Computed values

We ran r²SCAN on orthorhombic InGa3PNAs2 (Pmm2) (superlattice, 1/1 stacking) and found that its mean distance from N to its 4 nearest neighbours is 2.131 Å.